Computed values

| Crystal | System | Method | Remark | Result |
|---|---|---|---|---|
| initially bare bixbyite In2O3(111), after adsorbing 3.4 HBr per nm² | 1.78 nm² cell | r2SCAN+rVV10 | - | initial mean Bader charge of surface O later bonded to 1 added H -1.25 e; final-state mean Bader charge of surface oxygen bonded to 1 added H -1.28 e; avg. O-In back bond length, surface before modification, intact bonds, surface O with 1 added H 2.137 Å; mean bond distance from surface O carrying 1 added H to its back-bonded In neighbors, intact bonds, after modification 2.265 Å |
| a rearranged form of amorphous SiO2 with free OH, after adsorbing 2.8 HF per nm² | 1.45 nm² cell | r2SCAN+rVV10 | a rebuilt layer, which a real surface needn't reach; one patch of a glass that a learned potential made | initial mean Bader charge on lifted surface Si with 1 bonds to added F 3.35 e; mean Bader charge on the modified surface, lifted Si bonded to 1 added F 3.36 e; mean intact Si–O back-bond length prior to modification for a raised surface Si atom that binds 1 added F 1.627 Å; Si–O bond length following modification, averaged over the intact back bonds of raised surface Si bonded to 1 added F 1.618 Å |
| HBr/a-HfO2 (coverage 5.0 nm⁻², clean starting surface) | 1.20 nm² cell | r2SCAN+rVV10 | a rebuilt layer, which a real surface needn't reach; one patch of a glass that a learned potential made | initial mean Bader charge of surface Hf later bonded to 1 added Br 2.67 e; final-state mean Bader charge of surface hafnium bonded to 1 added Br 2.67 e; avg. Hf-O back bond length, surface before modification, intact bonds, surface Hf with 1 added Br 2.111 Å; mean bond distance from surface Hf carrying 1 added Br to its back-bonded O neighbors, intact bonds, after modification 2.123 Å |
| initially bare wurtzite ZnO(10-10), after adsorbing 1.5 HBr per nm² | 1.34 nm² cell | r2SCAN+rVV10 | - | initial mean Bader charge of surface O later bonded to 1 added H -1.24 e; final-state mean Bader charge of surface oxygen bonded to 1 added H -1.25 e; avg. O-Zn back bond length, surface before modification, intact bonds, surface O with 1 added H 1.885 Å; mean bond distance from surface O carrying 1 added H to its back-bonded Zn neighbors, intact bonds, after modification 2.042 Å |
| fluorinated rutile SnO2(110) (4.7 terminal F/nm², 4.7 bridging F/nm²) after replacement of 0.8 O/nm² with 2 F each | 1.29 nm² cell | r2SCAN+rVV10 | a rebuilt layer, which a real surface needn't reach; sensitive to the slab's thickness | initial mean Bader charge on lifted surface Sn with 1 bonds to added F 2.68 e; mean Bader charge on the modified surface, lifted Sn bonded to 1 added F 2.70 e; mean length of the intact back bonds to F, O before the modification (lifted surface Sn bonded to 1 F of the added atoms) 2.042 Å; mean length of the intact back bonds to F, O after the modification (lifted surface Sn bonded to 1 F of the added atoms) 2.037 Å |
| surface formed by adsorbing HBr on bare AlN(10-10) at an areal density of 2.2 nm⁻² | 0.93 nm² cell | r2SCAN+rVV10 | - | initial mean Bader charge of surface Al later bonded to 1 added Br 2.43 e; final-state mean Bader charge of surface aluminum bonded to 1 added Br 2.48 e; avg. Al-N back bond length, surface before modification, intact bonds, surface Al with 1 added Br 1.810 Å; mean bond distance from surface Al carrying 1 added Br to its back-bonded N neighbors, intact bonds, after modification 1.875 Å |
| a rearranged form of amorphous Al2O3 with OH, after adsorbing 5.4 HCl per nm² | 1.11 nm² cell | r2SCAN+rVV10 | a rebuilt layer, which a real surface needn't reach; one patch of a glass that a learned potential made | initial mean Bader charge of surface O later bonded to 1 added H -1.62 e; final-state mean Bader charge of surface oxygen bonded to 1 added H -1.46 e; avg. O-Al back bond length, surface before modification, intact bonds, surface O with 1 added H 1.863 Å; mean bond distance from surface O carrying 1 added H to its back-bonded Al neighbors, intact bonds, after modification 1.842 Å |
| initially bare Si(100), with buckled dimers (p(2×2)), after adsorbing 0.8 HF per nm² | 1.18 nm² cell | r2SCAN+rVV10 | - | initial mean Bader charge of surface Si later bonded to 1 added F 0.32 e; final-state mean Bader charge of surface silicon bonded to 1 added F 0.87 e; mean Si–Si back-bond length before modification, for back bonds that stay intact, surface Si bonded to 1 of the added F 2.370 Å; final mean length of surviving Si–Si back bonds at surface Si coordinated by 1 added F 2.375 Å |
| N-covered NiAl(110) at a coverage of 1.1 N atoms/nm², starting from the clean surface | 0.92 nm² cell | r2SCAN+rVV10 | - | initial mean Bader charge of surface Ni later bonded to 1 added N -1.80 e; final-state mean Bader charge of surface nickel bonded to 1 added N -1.11 e; avg. Ni-Al back bond length, surface before modification, intact bonds, surface Ni with 1 added N 2.448 Å; mean bond distance from surface Ni carrying 1 added N to its back-bonded Al neighbors, intact bonds, after modification 2.504 Å |
| amorphous InGaZnO4 with OH (rearranged, 0.9 HCl adsorbed per nm²) | 1.16 nm² cell | r2SCAN+rVV10 | a rebuilt layer, which a real surface needn't reach; one patch of a glass that a learned potential made | initial mean Bader charge of surface In later bonded to 1 added Cl 1.98 e; final-state mean Bader charge of surface indium bonded to 1 added Cl 1.92 e; avg. In-O back bond length, surface before modification, intact bonds, surface In with 1 added Cl 2.209 Å; mean bond distance from surface In carrying 1 added Cl to its back-bonded O neighbors, intact bonds, after modification 2.220 Å |
| Pt(111) surface carrying 22.5 adsorbed hydrogen atoms per nm², with no termination before adsorption | 0.80 nm² cell | r2SCAN+rVV10 | a rebuilt layer, which a real surface needn't reach; r2SCAN+rVV10's magnetism here may be an artefact | initial mean Bader charge of surface Pt later bonded to 2 added H -0.05 e; final-state mean Bader charge of surface platinum bonded to 2 added H 0.05 e; mean Pt–Pt back-bond length before modification, for back bonds that stay intact, surface Pt bonded to 2 of the added H 2.783 Å; final mean length of surviving Pt–Pt back bonds at surface Pt coordinated by 2 added H 2.796 Å |
| Cu(111) surface carrying 18.2 adsorbed nitrogen atoms per nm², with no termination before adsorption | 0.66 nm² cell | r2SCAN+rVV10 | a rebuilt layer, which a real surface needn't reach | initial mean Bader charge of surface Cu later bonded to 2 added N 0.00 e; final-state mean Bader charge of surface copper bonded to 2 added N 0.50 e; mean Cu–Cu back-bond length before modification, for back bonds that stay intact, surface Cu bonded to 2 of the added N 2.514 Å; final mean length of surviving Cu–Cu back bonds at surface Cu coordinated by 2 added N 2.676 Å |
| TiN(111), with a full layer of O in the places of the next N, after adsorbing 19.4 Cl per nm² | 0.93 nm² cell | r2SCAN+rVV10 | a rebuilt layer, which a real surface needn't reach | initial mean Bader charge of surface Ti later bonded to 1 added Cl 2.09 e; final-state mean Bader charge of surface titanium bonded to 1 added Cl 2.24 e; mean length of the intact back bonds to N, O before the modification (surface Ti bonded to 1 Cl of the added atoms) 2.013 Å; mean length of the intact back bonds to N, O after the modification (surface Ti bonded to 1 Cl of the added atoms) 1.961 Å |
| initially bare Si0.5Ge0.5(100), with buckled dimers (p(2×2)), after adsorbing 13.1 Br per nm² | 1.23 nm² cell | r2SCAN+rVV10 | a rebuilt layer, which a real surface needn't reach; one random arrangement of the alloy | initial mean Bader charge on lifted surface Ge with 1 bonds to added Br -0.03 e; mean Bader charge on the modified surface, lifted Ge bonded to 1 added Br 0.34 e; mean intact Ge–Si back-bond length prior to modification for a raised surface Ge atom that binds 1 added Br 2.443 Å; Ge–Si bond length following modification, averaged over the intact back bonds of raised surface Ge bonded to 1 added Br 2.421 Å |
| TiO2(110) (rutile, initially clean) + 2.6 HCl(ads) per nm² | 1.15 nm² cell | r2SCAN+rVV10 | sensitive to the slab's thickness | initial mean Bader charge of surface O later bonded to 1 added H -1.04 e; final-state mean Bader charge of surface oxygen bonded to 1 added H -1.23 e; avg. O-Ti back bond length, surface before modification, intact bonds, surface O with 1 added H 1.818 Å; mean bond distance from surface O carrying 1 added H to its back-bonded Ti neighbors, intact bonds, after modification 2.001 Å |
| hydroxyl-covered MgO(111) with a starting bridging OH coverage of 13.1 nm⁻², after ligand exchange of 3.3 OH per nm² for Cl | 0.92 nm² cell | r2SCAN+rVV10 | - | initial mean Bader charge of surface Mg later bonded to 1 added Cl 1.75 e; final-state mean Bader charge of surface magnesium bonded to 1 added Cl 1.74 e; avg. Mg-O back bond length, surface before modification, intact bonds, surface Mg with 1 added Cl 2.068 Å; mean bond distance from surface Mg carrying 1 added Cl to its back-bonded O neighbors, intact bonds, after modification 2.048 Å |
| 1L-MoS2 after S → Cl exchange of 11.5 S per nm² | 1.40 nm² cell | r2SCAN+rVV10 | - | initial mean Bader charge of surface Mo later bonded to 3 added Cl 1.33 e; final-state mean Bader charge of surface molybdenum bonded to 3 added Cl 1.25 e; avg. Mo-S back bond length, surface before modification, intact bonds, surface Mo with 3 added Cl 2.403 Å; mean bond distance from surface Mo carrying 3 added Cl to its back-bonded S neighbors, intact bonds, after modification 2.411 Å |
| β-Si3N4(0001) with 4.0 HF/nm² adsorbed on a surface initially bearing 6.0 F/nm² and 6.0 NH/nm² | 1.50 nm² cell | r2SCAN+rVV10 | a rebuilt layer, which a real surface needn't reach | initial mean Bader charge of surface Si later bonded to 1 added F 3.22 e; final-state mean Bader charge of surface silicon bonded to 1 added F 3.26 e; avg. Si-N back bond length, surface before modification, intact bonds, surface Si with 1 added F 1.737 Å; mean bond distance from surface Si carrying 1 added F to its back-bonded N neighbors, intact bonds, after modification 1.719 Å |
| Al(110) surface carrying 8.9 adsorbed fluorine atoms per nm², with no termination before adsorption | 0.90 nm² cell | r2SCAN+rVV10 | a rebuilt layer, which a real surface needn't reach | initial mean Bader charge on lifted surface Al with 5 bonds to added F -0.07 e; mean Bader charge on the modified surface, lifted Al bonded to 5 added F 2.63 e |
| a rearranged form of fluorinated monoclinic ZrO2(-111), with F, after adsorbing 6.0 HF per nm² | 1.33 nm² cell | r2SCAN+rVV10 | a rebuilt layer, which a real surface needn't reach | initial mean Bader charge on lifted surface O with 3 bonds to added H -1.28 e; mean Bader charge on the modified surface, lifted O bonded to 3 added H -1.25 e |
| initially bare cubic TaN(100), after replacing 10.4 N per nm² by O | 0.77 nm² cell | r2SCAN+rVV10 | a rebuilt layer, which a real surface needn't reach; the starting surface has a lower form | initial mean Bader charge of surface Ta later bonded to 2 added O 1.90 e; final-state mean Bader charge of surface tantalum bonded to 2 added O 2.02 e; avg. Ta-N back bond length, surface before modification, intact bonds, surface Ta with 2 added O 2.219 Å; mean bond distance from surface Ta carrying 2 added O to its back-bonded N neighbors, intact bonds, after modification 2.154 Å |
| reconstruction of the clean β-phase Ga2O3 (010) face, with 5.1 O removed per nm² and 2 Br put in place of each | 1.37 nm² cell | r2SCAN+rVV10 | a rebuilt layer, which a real surface needn't reach | initial mean Bader charge on lifted surface Ga with 4 bonds to added Br 1.88 e; mean Bader charge on the modified surface, lifted Ga bonded to 4 added Br 1.41 e |
| Ag(111) surface carrying 20.8 adsorbed chlorine atoms per nm², with no termination before adsorption | 0.86 nm² cell | r2SCAN+rVV10 | a rebuilt layer, which a real surface needn't reach | initial mean Bader charge of surface Ag later bonded to 3 added Cl 0.02 e; final-state mean Bader charge of surface silver bonded to 3 added Cl 0.30 e; mean Ag–Ag back-bond length before modification, for back bonds that stay intact, surface Ag bonded to 3 of the added Cl 2.880 Å; final mean length of surviving Ag–Ag back bonds at surface Ag coordinated by 3 added Cl 2.873 Å |
| Mo(100) surface carrying 15.2 adsorbed chlorine atoms per nm², with no termination before adsorption | 0.79 nm² cell | r2SCAN+rVV10 | a rebuilt layer, which a real surface needn't reach; r2SCAN+rVV10's magnetism here may be an artefact | initial mean Bader charge on lifted surface Mo with 5 bonds to added Cl -0.10 e; mean Bader charge on the modified surface, lifted Mo bonded to 5 added Cl 1.85 e |